Calculated properties

Compound  Symmetry  System  Method  Remark  Result  measured
ScAgV2O7  C2  -  MS1  -  hole effective mass m_h* harmonically averaged over directions 2.648 mₑ  -
O6RuTi2  P312, trigonal  -  BLYP  -  electronic density of states near the Fermi level (within about 0.2 eV) 0.391 states/eV per atom; spin polarization near E_F -56.46 %; largest single-site spin moment (m_max) 1.145 Bohr magnetons  -
NaCrSe2  P-3m1  -  PBEsol  -  elastic stiffness coefficient c44 26.19 GPa; largest single-site spin moment (m_max) 2.955 Bohr magnetons; magneto-crystalline anisotropy energy per atom (positive values indicate an easy axis) 0.007 meV per atom; magnetocrystalline anisotropy energy per unit volume (positive values favor an easy axis) 0.055 MJ/m³; orbital magnetic moment μ_L of the most magnetic species 0.004 Bohr magnetons; VRH Poisson's ratio 0.257  NaCrSe2 (R-3m): ordered moment 2.36 μB (for Cr, powder neutron diffraction)
F3Ni  Pm-3m, cubic  -  SOGGA  -  elastic stiffness coefficient c44 31.11 GPa; VRH Poisson's ratio 0.284; isotropic aggregate V_P 6.925 km s⁻¹; transverse wave speed c_T in a polycrystalline solid 3.801 km s⁻¹; Debye temperature from elastic constants 543.0 K  -
AgAl3Y4  Pmm2, orthorhombic  -  PET-OMat-S (machine-learned potential)  -  ΔE_f -0.38 eV atom⁻¹  -
B3Nb2Zr2  C2/m, monoclinic  -  HSE06  -  electronic density of states near the Fermi level (within about 0.2 eV) 0.347 states/eV per atom  -
MgMn3Se2Te2  P3m1, trigonal  on the lattice of MgZn3Se2Te2  PBEsol  -  electronic density of states near the Fermi level (within about 0.2 eV) 0.430 states/eV per atom; spin polarization near E_F -62.43 %; largest single-site spin moment (m_max) 4.286 Bohr magnetons  -
LiPt4Sc5  P4/mmm, tetragonal  -0.8% biaxial strain in the (001) plane  r²SCAN  doubtful  E(ε) − E(0) 1.915 meV per atom  -